{"formula": "near-interfacial V_O in an amorphous HfO2/InGaZn4O7 bilayer, both layers amorphous", "case": "mixed In/Zn coordination (1 In, 3 Zn), 5.5 Å inside a-InGaZn4O7 from interface 1", "xc": "HSE06", "remark": "one site in one model; shallow levels aren't counted; a nearby site is lower; a lower state of another sort isn't counted; a lower structure may be missing", "preferred charge state for a Fermi level at the valence band top of amorphous InGaZn4O7 [e]": 2, "thermodynamically stable charge state for E_F at the a-InGaZn4O7 CBM [e]": 0.00}
{"formula": "hydroxylated wurtzite ZnO(0001), with 5.6 bridging OH per nm²", "case": "reaction O-H* + SnI4 → O-SnI3* + HI (first ligand exchange), 1.08 nm² cell", "xc": "ωB97M-V//r2SCAN+rVV10", "remark": "not checked against measurements; the polar slab has an unscreened field", "energy of adsorption before reaction, with negative values for bound states [eV]": -3.02, "energy of reaction between isolated reactants and isolated products [eV]": -1.03, "E_rxn with the gaseous product still adsorbed, relative to the separated reactants [eV]": -1.03, "product desorption energy [eV]": 0.00}
{"formula": "the reaction SiH3OC(CH3)(CHC(CH3)(O))* → SiH2OC(CH3)(CHC(CH3)(O))* + H* on Pt(111)", "xc": "rev-vdW-DF2", "remark": "it probably has a faster way to split; the saddle is mainly another motion than the bond's breaking", "stretched Si-H bond length in the TS geometry (bond breaking) [Å]": 1.58, "rigid-slab imaginary frequency at the first-order saddle point, given as a positive number [1/cm]": 42, "net QTAIM charge on the adsorbate in the transition state [e]": 0.26, "ZPE correction to E_a,fwd [eV]": -0.01}
{"formula": "Al2O3", "case": "recoiling Al atom, corundum structure, bonded to 6 O, 190-atom cell at 0 K, kicked along [1 -0.81 -0.19 -0.49], 39° from pointing at a bonded neighbour, on a line that passes 0.7 Å from the Al atom 3.1 Å ahead, one trajectory after a recoil of 56.3 eV", "xc": "r2SCAN molecular dynamics", "ΔE_pot at 3.37 fs (relative to the pristine crystal) [eV]": 5.20, "ΔE_pot at 5.09 fs (relative to the pristine crystal) [eV]": 9.91, "ΔE_pot at 7.52 fs (relative to the pristine crystal) [eV]": 11.70, "ΔE_pot at 10.82 fs (relative to the pristine crystal) [eV]": 17.69, "ΔE_pot at 16.24 fs (relative to the pristine crystal) [eV]": 29.54, "ΔE_pot at 24.61 fs (relative to the pristine crystal) [eV]": 25.26}
{"formula": "amorphous 4:2:3 indium-gallium-zinc oxide", "case": "In atom (neighbours O at 2.07, 2.09, 2.11 and 2.18 Å; nearest metal Zn at 3.25 Å; 2.33 Å from the defect) at an O vacancy (charge +1; the missing O was bonded to 1 In, 1 Ga and 1 Zn; nearest metals Ga at 1.7 Å, In at 2.3 Å, Zn at 2.4 Å, In at 2.9 Å and Zn at 3.2 Å)", "xc": "LAK on r2SCAN geometries", "remark": "a learned potential made the glass; it may ionize in a larger cell; this form is never the stable one in HSE06", "s-orbital spin population in the atom's PAW sphere [electrons]": 0.007, "α minus β p-electron population in the atom's PAW sphere [electrons]": 0.004, "d-orbital spin population in the atom's PAW sphere [electrons]": 0.006}
{"formula": "fluorinated m-HfO2(001) with 7.6 bridging F/nm²", "case": "surface Hf atom (bonded to 4 O and 2 F, and to Cl of the adsorbate; 1.0 Å below the adsorbate-free surface's top heavy atom) beside intact adsorbed MoO2Cl2, adsorbate coverage of 0.95 per nm²", "xc": "r2SCAN ΔSCF on r2SCAN+rVV10 geometries", "remark": "its lab check passed, but had no case like this; one of several forms of this termination; the surface is metastable, as it has a lower form; partly dissociated, with a bond stretched by over 18%; its calibration, in a metal, may not carry over; less sure for a transition metal in a compound", "Hf 4f7/2 XPS binding energy referred to the vacuum level of the surface before adsorption and calibrated to a single measured peak [eV]": 23.17}
{"formula": "gaseous ZrCpBr2", "case": "name: dibromo(cyclopentadienyl)zirconium", "xc": "PBE0-D3(BJ)//ωB97X-D3(BJ)", "remark": "not checked against measurements; a ground state's spin is unsure", "EA_ad [eV]": 1.14, "vertical electron detachment energy of the anion [eV]": 1.33}
{"formula": "amorphous 5:1:6 indium-gallium-zinc oxide", "case": "Zn atom (bonded to 4 O; 3.28 Å from the defect) at interstitial H (charge -1; as H on metal; nearest metals In at 1.9 Å, Zn at 1.9 Å, Zn at 2.4 Å, In at 2.5 Å and Ga at 3.2 Å)", "xc": "r2SCAN", "remark": "such values missed their lab check; a learned potential made the glass; usually not the lowest form at this charge", "⁶⁷Zn NMR quadrupolar coupling parameter C_Q [MHz]": 24.9, "asymmetry parameter η of the electric field gradient tensor": 0.82}
{"formula": "surface reaction MoCl4(ads) + Si(CH3)3(ads) → MoCl3(ads) + SiCl(CH3)3(ads) on Mo(110)", "xc": "RPBE//rev-vdW-DF2", "remark": "this method puts whole depositions too far uphill", "reaction energy with each species adsorbed separately [eV]": 1.05}
{"formula": "methylated amorphous SiO2 with 2.8 × 10¹⁴ Si-CH3/cm² and 1.4 × 10¹⁴ OH/cm² (SiOCH model)", "case": "2,2,6,6-tetramethyl-3,5-heptanedione (enol) adsorbed, surface cell area 1.45 nm², p = 10 Pa", "xc": "transition-state theory on HSE06-D3(BJ)//r2SCAN+rVV10", "remark": "not checked against measurements; one patch of a glass that a learned potential made; the slab may have a lower form", "base-10 logarithm of the equilibrium fractional coverage of the intact adsorbate at 250 °C, without reactions": -4.5}
{"formula": "pair of neutral C and Y atoms in vacuum", "case": "lowest electronic state found, relative to the separated-atom limit", "xc": "scalar-relativistic LDA", "remark": "not checked against measurements", "interaction energy ΔE_int at 0.4 Å [eV]": 963.3, "interaction energy ΔE_int at 0.45 Å [eV]": 696.7, "interaction energy ΔE_int at 0.5 Å [eV]": 516.7, "interaction energy ΔE_int at 0.6 Å [eV]": 300.8, "interaction energy ΔE_int at 0.7 Å [eV]": 180.4, "interaction energy ΔE_int at 0.8 Å [eV]": 106.8}
{"formula": "anatase TiO2 co-doped with 1 Al substituting for Ti and 1 interstitial H per 16 formula units", "case": "stress-free P1 structure, lowest-energy arrangement identified", "xc": "r2SCAN+rVV10", "remark": "not checked against measurements", "mean titanium–ligand distance [Å]": 1.943, "effective coordination number (ECoN) of Ti": 5.9, "mean aluminum–ligand distance [Å]": 1.899, "effective coordination number (ECoN) of Al": 6, "mean hydrogen–ligand distance [Å]": 0.976, "effective coordination number (ECoN) of H": 1}
{"formula": "rock salt Ga0.75Sc0.25N with Al on 16.7% of the cation sites", "case": "stress-free, one quasi-random Ga28Sc12Al8N48 cell", "xc": "r2SCAN+rVV10", "N effective coordination number": 5.9, "mean N bond length [Å]": 2.124}
{"formula": "amorphous Ga2O3 (a-Ga2O3)", "case": "Ga atom (neighbours O at 1.84, 1.84 and 1.85 Å; nearest metal Ga at 3.03 Å; 1.67 Å from the defect) with the most spin in its sphere at an O vacancy (charge +1; the missing O was bonded to 3 Ga; nearest metals Ga at 1.7 Å, Ga at 1.9 Å, Ga at 2.1 Å, Ga at 3.0 Å and Ga at 3.5 Å)", "xc": "LAK on r2SCAN geometries", "remark": "not checked against measurements; a learned potential made the glass; the isotropic part lacks core polarization; this form is never the stable one in HSE06", "A_iso(⁶⁹Ga) [MHz]": 1723, "⁶⁹Ga hyperfine tensor eigenvalue closest to zero [MHz]": 1656, "⁶⁹Ga hyperfine tensor eigenvalue of second-largest magnitude [MHz]": 1659, "⁶⁹Ga hyperfine tensor eigenvalue of greatest magnitude [MHz]": 1854}
{"formula": "W self-diffusion along the Σ9 (114)[1-10] symmetric tilt grain boundary in bcc W", "xc": "r2SCAN", "remark": "this method missed its lab check", "migration activation energy of W monovacancies along [1-10] [eV]": 1.88, "migration activation energy of W monovacancies along [22-1] [eV]": 1.88, "tungsten self-interstitial migration barrier, [1-10] direction [eV]": 0.61, "tungsten self-interstitial migration barrier, [22-1] direction [eV]": 1.32}
{"formula": "electron-impact dissociative attachment of SiF(OH) gas forming Si(OH) and F⁻", "xc": "CCSD(T)//ωB97X-D3(BJ)", "remark": "not checked against measurements", "0 K thermochemical limit for the reaction [eV]": 3.19}
{"formula": "GaN (gallium(III) nitride)", "case": "Ta_{i}, charge-state-specific ground-state geometry", "xc": "HSE06", "remark": "the same atoms are lower as another defect; not checked against measurements", "algebraically smallest eigenvalue of P_ij, the elastic dipole tensor, in the +2 charge state with E_F at the valence-band edge (positive if the crystal expands) [eV]": 23.5, "intermediate principal value of the elastic dipole tensor (positive = expansive) for charge state +2, Fermi level at the VBM [eV]": 29.6, "elastic dipole tensor, max. principal value (q = +2, E_F at VBM, > 0 for expansion) [eV]": 32.3}
{"formula": "gaseous GaCl2(PH3)", "case": "name: dichloro(phosphine)gallium", "xc": "ωB97M-V without VV10//ωB97X-D3(BJ)", "molecular dipole moment [D]": 5.18}
{"formula": "the aqueous oxidation of the Si-Si bond of Si(OH)3-SiH3 (a cluster model of silicon) by Cl2", "case": "3 further explicit waters, etchant at 1 mol/L, one-step oxidation", "xc": "ωB97M-V/SMD//B3LYP-D4", "remark": "this method missed its lab check", "reactant complex (RC) electronic energy relative to infinitely separated reactants [kJ/mol]": -44.9, "electronic energy of the transition state relative to the separated reactants (2 Si-Cl bonds form, Si-Si breaks and Cl-Cl breaks) [kJ/mol]": 20.1, "E_el(product complex) − E_el(separated reactants) [kJ/mol]": -480.1}
{"formula": "gaseous CI3", "case": "name: triiodomethyl radical", "xc": "ωB97X-D3(BJ)", "distance from the carbon centre to a ligand iodine atom [Å]": 2.037, "angle subtended at C by two I atoms [deg]": 120}
{"formula": "H interstitial in an amorphous Ga-Zn mixed oxide (Ga:Zn = 2:1 by moles of metal)", "xc": "HSE06 + transition-state theory with r2SCAN prefactors", "remark": "a learned potential made the glass; the activation energy is too high, to judge by measurements", "sample-to-sample spread (σ) of the diffusion activation energy E_a, q = +1, over 100–400 °C [eV]": 0.12}
{"formula": "adsorbed nickel cluster of 6 atoms on clean MgO(100)", "case": "no chemical reaction with the support", "xc": "PBEsol", "remark": "the same calculation in r2SCAN+rVV10 missed its lab check; the flat form isn't level", "energy of the heaped or upright form less the flat-lying form [eV]": -1.76}
{"formula": "Ti (titanium)", "sg": "P63/mmc, no. 194", "case": "Ag_{i} migration", "xc": "r2SCAN", "transition-state silver magnetic moment [μ_B]": 0.0, "relaxation volume at the saddle point [Å3]": 20.1, "minimum Ag-Ti distance at the transition state [Å]": 2.52}
{"formula": "Pd (palladium)", "sg": "Fm-3m, no. 225", "case": "Cl at a vacancy trap site, Cl at a site neighboring 12 Pd", "xc": "r2SCAN+rVV10 on rescaled r2SCAN geometries", "remark": "not checked against measurements; run without spin, though r2SCAN would give the crystal moments", "interstitial Cl–vacancy binding energy without zero-point correction (positive = attractive) [eV]": 3.28, "Cl–vacancy binding energy (relative to interstitial Cl, positive for attraction, with r2SCAN ZPE correction) [eV]": 3.32}
{"formula": "pair of neutral N and Fe atoms in vacuum", "case": "lowest-energy state found, classical scattering from the repulsive branch, as a function of c.m. collision energy", "xc": "scalar-relativistic LDA", "remark": "not checked against measurements", "transport cross section at 100 eV [Å²]": 1.78, "transport cross section at 300 eV [Å²]": 1.09, "transport cross section at 1000 eV [Å²]": 0.540, "transport cross section at 3000 eV [Å²]": 0.226}
{"formula": "diffusion of the interstitial C in bulk C11b WSi2", "xc": "PBEsol", "remark": "not checked against measurements", "E_m [eV]": 0.92}
{"formula": "gas-phase dissociative electron attachment e⁻ + AlMe2(NSi2H6) → AlMe(NSi2H6) + CH3⁻", "xc": "B2GP-PLYP-D3(BJ)//ωB97X-D3(BJ)", "remark": "not checked against measurements", "0 K thermochemical limit for the reaction [eV]": 3.54}
{"formula": "wurtzite ZnO alloyed with Mg at 33.3% of the cation sites", "case": "(0001) film, biaxial strain ε = +3%, one quasi-random cation arrangement in a Zn32Mg16O48 cell", "xc": "r2SCAN", "remark": "not checked against measurements", "piezoelectrically stiffened longitudinal sound velocity along the c axis [km s⁻¹]": 6.10}
{"formula": "the gas-phase reaction Zr(OtBu)4 → Zr(OtBu)3 + OtBu", "xc": "a collision-limit estimate on PBE0-D3(BJ)", "remark": "not checked against measurements", "maximum possible log10 k∞ at 200 °C, k∞ in s⁻¹": -32.0, "maximum possible log10 k∞ at 300 °C, k∞ in s⁻¹": -22.9, "maximum possible log10 k∞ at 400 °C, k∞ in s⁻¹": -16.5}
{"formula": "amorphous In-Ga-Zn oxide (In:Ga:Zn = 3:1:2)", "case": "Zn atom (bonded to 5 O; 2.29 Å from the defect) at interstitial H (charge +1; as a hydroxyl; nearest metals Zn at 2.3 Å, Zn at 2.3 Å, Zn at 2.5 Å, In at 2.6 Å and In at 2.7 Å)", "xc": "r2SCAN", "remark": "such values missed their lab check; a learned potential made the glass", "⁶⁷Zn NMR quadrupolar coupling parameter C_Q [MHz]": -13.5, "asymmetry parameter η of the electric field gradient tensor": 0.70}
{"formula": "Cu2O(100) with 5.6 bridging OH per nm² (a model of copper's native oxide), carrying the product of O-H* + RuO4 → O-RuO3(OH)*", "case": "reaction RuO3(OH)* + H2 → RuHO2(OH)2*, surface cell area 1.43 nm², p = 10 Pa", "xc": "transition-state theory on optB88-vdW//r2SCAN+rVV10", "remark": "not checked against measurements; a spin crossing wasn't calculated; its electronic state is in doubt; the precursor's own reaction is doubtful; with estimated vibrations", "log10 of the surface reaction rate constant relative to the adsorbed state, k in s⁻¹, T = 250 °C": -1.6}
{"formula": "reaction Co(CH3CH(CH3)NC(CH2)NCH(CH3)CH3)(iPr-amd)* → Co(iPr-amd)* + CH3CH(CH3)NC(CH2)NCH(CH3)CH3* on Si-terminated CoSi2(111)", "case": "iPr-amd: N,N'-diisopropylacetamidinate", "xc": "rev-vdW-DF2", "remark": "this method missed its lab check", "forward activation barrier from the adsorbed reactant [eV]": 0.63}